Computed values

At the r²SCAN level, palladosilicide (Pd2Si) shows a ΔHf of -0.69 eV/atom. In experiments on it, the formation enthalpy is -240 kJ/mol (298 K).
At the r²SCAN level, MnHg3Se4 in P-42m shows a ΔHf of -0.42 eV/atom.